{"formula": "hydroxylated α-cristobalite SiO2(101) (single silanols, 4.9 OH/nm²)", "case": "N atom (in C12H33N4Ti; bonded to H, 2 C and Ti) of reacted Ti(NEtMe)4 (turned into C12H33N4Ti (with H from the slab, on O)), coverage 0.61 per nm²", "xc": "HSE06 ΔSCF on r2SCAN+rVV10 geometries", "remark": "not checked against measurements; other products may be lower", "core-level N 1s binding-energy shift (relative to N bonded to 2 C and Ti in gaseous Ti(NEtMe)4) [eV]": 2.53}
{"formula": "clean NiAl(110) surface", "case": "N atom (bonded to 3 H, and to Al of the surface) of intact adsorbed NH3, coverage 1.08 per nm²", "xc": "r2SCAN ΔSCF on r2SCAN+rVV10 geometries", "remark": "not checked against measurements", "ΔBE(N 1s) vs. N bonded to 3 H in gas-phase NH3, after adding the work function Φ of the adsorbate-free surface [eV]": -0.07, "N 1s BE shift due to initial-state effects, relative to N with bonds to 3 H in NH3 vapor, with the adsorbate-free surface's WF added [eV]": 3.12, "N 1s binding-energy shift due to final-state effects, relative to nitrogen bonded to 3 hydrogen atoms in gaseous NH3, after adding the work function of the surface without adsorbates [eV]": -3.19}
{"formula": "(110) surface of molybdenum with a 2×1 superstructure of oxygen in threefold hollows at half-monolayer coverage", "case": "N atom (in C9H17N2Zr; bonded to 2 C and Zr) of reacted ZrCp(NMe2)3 (split into C9H17N2Zr (on Mo and O) and C2H6N (on Mo)), coverage 0.89 per nm²", "xc": "r2SCAN ΔSCF on r2SCAN+rVV10 geometries", "remark": "not checked against measurements; other products may be lower", "N 1s core-level shift with respect to N bound to 2 C and Zr in gaseous ZrCp(NMe2)3 after adding the adsorbate-free surface's work function [eV]": 0.14, "initial-state part of the N 1s shift (relative to N bonded to 2 C and Zr in gaseous ZrCp(NMe2)3, after adding the adsorbate-free surface's work function) [eV]": 1.88, "final-state (screening) part of the N 1s shift (relative to N bonded to 2 C and Zr in gaseous ZrCp(NMe2)3, after adding the adsorbate-free surface's work function) [eV]": -1.74}
{"formula": "amorphous Al2O3 with 7.2 OH per nm²", "case": "N atom (bonded to 2 H and N, and to Al of the surface) of intact adsorbed N2H4, coverage 0.90 per nm²", "xc": "PBEsol ΔSCF on r2SCAN+rVV10 geometries", "remark": "not checked against measurements; one small patch, and a learned potential made the glass; the surface is metastable, as it has a lower form", "N 1s XPS chemical shift referenced to the N atom bonded to N and 2 H in the free N2H4 molecule [eV]": 1.02}
{"formula": "hydroxylated (-111) surface of monoclinic HfO2 with 2.3 terminal and 2.3 bridging OH groups per nm²", "case": "N atom (bonded to 2 C and Hf, and to Hf of the surface) of intact adsorbed HfCp(NMe2)3, coverage 0.76 per nm²", "xc": "PBEsol ΔSCF on r2SCAN+rVV10 geometries", "remark": "not checked against measurements", "N 1s core-level shift (CLS) from the N site with 2 C and one Hf as bonded neighbors in gas-phase Hf(C5H5)(NMe2)3 [eV]": 0.75}
{"formula": "β-Si3N4", "sg": "#176", "case": "complex formed by a substitutional C impurity at the Si site and a N vacancy, charge +1, on the N site with 3 Si at 1.73 Å, atom: N with 1 C at 1.40 Å and 2 Si at 1.82 to 1.84 Å, 1.4 Å from the defect", "xc": "PBEsol ΔSCF on r2SCAN geometries", "remark": "such values missed their lab check", "N 1s BE shift referenced to the same crystallographic site in the pristine host [eV]": 1.73, "N 1s core-level shift with respect to the site-averaged pristine bulk value [eV]": 1.82}
{"formula": "SiO2 on Si3N4", "case": "N atom (bonded to 3 Si at 1.70 to 1.74 Å; 1.1 Å into the amorphous SiO2 from the interface) in a stack", "xc": "HSE06 ΔSCF", "remark": "atoms' shifts narrowly missed their lab check; one small model of the interface; includes this model's interface dipole", "N 1s binding energy shift relative to the average inside the amorphous Si3N4 [eV]": 0.28}
{"formula": "clean Ir(111)", "case": "N atom (bonded to 2 C and Si; one of 3 alike) of intact adsorbed SiH(NMe2)3, coverage 0.98 per nm²", "xc": "PBEsol ΔSCF on r2SCAN+rVV10 geometries", "remark": "not checked against measurements; at best metastable, as a reacted form is lower", "ΔEB(N 1s) relative to gas-phase 3DMAS (N bound to 2 C and Si), with Φ of the adsorbate-free surface added to the adsorbate's EB [eV]": 0.58}